First-principles data

[r²SCAN] H interstitial in the interfacial region of Al2O3 on As-terminated (001) GaAs, 8.8 Å into the GaAs from interface 1, the upper As-terminated (001) face of GaAs against Al2O3, bonded to 1 As + 1 Ga at charge +1, bonded to 1 Ga at charge -1 (remark: one site in one model; a metastable level in HSE06; the same calculation in HSE06 missed its lab check): transition level above valence band of GaAs (0/-1) = 0.20 eV